Calculated properties

formula, system, theory, remark, quadrupole coupling C_Q of ¹⁷O [MHz]
a-InGaZnO4 at a low density of 5.53 g/cm³, "O atom (bonded to 2 Ga and 1 Zn at 1.86 to 1.96 Å), defect-free, quenched sample 6", HSE06 on r²SCAN geometries, such values missed their lab check; a learned potential made the glass, 6.37